First-principles data

We ran r2SCAN+D3(BJ) on TaCr2S6 (space group P-31m) and found that its total magnetic moment per atom is 0.6 Bohr magnetons per atom.
We ran PET-MAD-S 1.6 (machine-learned potential) on Al3Nb2Pt (space group P63/mmc) and found that its formation enthalpy is -0.8 eV atom⁻¹.
When Cr4Al (space group I4/m) is calculated with DFT (PBEsol), the density of electronic states g(E) within roughly 0.2 eV on either side of the Fermi level is 0.635 states/eV per atom, the modulus of rigidity (Hill average) is 127.3 GPa, the Young's modulus (Voigt–Reuss–Hill average) is 323.8 GPa, the second-order elastic constant C11 is 408.6 GPa, the second-order elastic constant C12 is 143.2 GPa and the second-order elastic constant C13 is 149.3 GPa.
We ran r2SCAN meta-GGA on the (100) surface of MoNi2Si2 (space group P4/mbm) (16.8 Å film) and found that its density of electronic states g(E) within roughly 0.2 eV on either side of the Fermi level is 0.372 states/eV per atom.
When an ultrathin sheet of HfPtS3Se (space group Pm) (2L) is calculated with HSE06+D3 (remark: doubtful), the E_vac − E_CBM is 5.2 eV.
We ran r2SCAN meta-GGA on Al3Ga3S6Se2Te (space group Cm) and found that its directional harmonic mean hole mass ⟨1/m_h*⟩⁻¹ is 0.751 m_0 and its mixing enthalpy with respect to Cm AlGaS2Se and Cm AlGaS2Te is 1.34 meV per atom.
We ran BEEF-vdW on neutral antisite Cu on the In sublattice (Cu_In) (site 3 of 3) in CuIn5Pd6 (space group C2/m) (24-atom supercell, elemental reference states) (remark: doubtful: it includes the strain energy of another functional's geometry) and found that its E_f is 0.0 eV.
When a slab model of the (100) surface of BiInSn (ca. 9 Å thick, outermost indium exchanged for mercury) is calculated with DFT (PBEsol), the density of electronic states g(E) within roughly 0.2 eV on either side of the Fermi level is 0.460 states/eV per atom.
We ran r2SCAN meta-GGA on the (100) surface of CaNbIr2Al (space group I-4m2) (8.3 Å film) and found that its surface formation energy is 1.7 J m-2.
We ran DFT-LDA on a neutral In vacancy defect (Vac_In) in InN3Sc2 (space group P4/mmm) (supercell size: 48 atoms) (remark: doubtful) and found that its net spin magnetization integrated over the cell is 0.120 μ_B and its max. atomic spin moment m_s is 0.036 μ_B.
We ran MACE-MPA-0 (machine-learned potential) on Mn3ReAl2 (space group Amm2) and found that its modulus of rigidity (Hill average) is 92.87 GPa, its Young's modulus (Voigt–Reuss–Hill average) is 235.8 GPa, its maximum phonon frequency at Γ (simulation cell) is 296.7 cm-1, its mixing enthalpy with respect to I4/mmm Mn2Al and I4/mmm Re2Al is 3.84 meV per atom, its isotropic Poisson ratio (VRH) is 0.269 and its polycrystalline P-wave velocity is 5.747 km s⁻¹.
We ran PBEsol+D4 on Cl substituting for O in Na2Ba2UO2S4 (space group P-1) (1 in 6) and found that its substitutional energy is 2.5 eV.
We ran vdW-DF-C09 on Na substituting for Bi in Bi2Si3O9 (space group P63/m) (1 in 4) (remark: doubtful: it includes the strain energy of another functional's geometry) and found that its substitutional energy is 2.3 eV.
We ran WC on ZrGaAl2 (space group P4/mmm) and found that its density of electronic states g(E) within roughly 0.4 eV on either side of the Fermi level is 0.443 states/eV per atom.
We ran optB86b-vdW on a slab model of the (010) surface of C3Si2W (film thickness ~14 Å, plane indexed on the ordered lattice) and found that its electron work function is 5.4 eV.
We ran r2SCAN+SOC on W substituting for Ta (site 1 of 2) in Ta3Nb4 (space group I4/mmm) (1 in 15) and found that its density of electronic states g(E) within roughly 0.4 eV on either side of the Fermi level is 1.309 states/eV per atom.